Computed values

tetragonal Ba$_{2}$ZnF$_{6}$ in I4/mmm, -2% biaxial strain parallel to (110) by DFT-PBEsol => cell volume per atom 14.6 Å³ per atom
cubic NbMn$_{2}$Ga in Fm-3m, ferromagnetic (001) sheets with alternating magnetization by DFT-HSE06 (remark: doubtful) => cell volume per atom 15.9 Å³ per atom
orthorhombic Ba$_{2}$VO$_{3}$H in Immm by SevenNet-l3i5 (machine-learned potential) => cell volume per atom 16.0 Å³ per atom
tetragonal Y$_{4}$TiN$_{5}$ in I4/m by PET-MAD-S 1.6 (machine-learned potential) => cell volume per atom 13.7 Å³ per atom